DFT results

Q: What does DFT-r2SCAN give for AuIn (space group Pnma)?
A: The ρ<sub>calc</sub> is 12.18 g cm⁻³, the energy above the convex hull of competing phases is 16 meV/atom, the cohesive energy is 3.18 eV/atom and the density of states at the Fermi energy is 0.28 per eV per atom.

Task: estimate the DFT-HSE06 result for TiVO<sub>4</sub> (space group C222<sub>1</sub>).
Answer: total magnetic moment per atom 0.17 μ_B/atom

Task: estimate the DFT-r2SCAN result for Ca<sub>2</sub>PtIrO<sub>6</sub> (space group P2<sub>1</sub>/c).
Answer: mean atomic volume 11.5 Å³ per atom

Q: What does DFT-r2SCAN give for V<sub>16</sub>Si<sub>7</sub>CO<sub>56</sub> (space group R-3)?
A: The formation energy per atom is -2.43 eV/atom.